Within hybrid DFT (HSE06), a nanosheet of TiZrSnS6 (remark: doubtful: it includes the strain energy of another functional's geometry) is found to have an energy of mixing from TiSn2S6 and TiZr2S6 as such sheets of 10.58 meV/atom.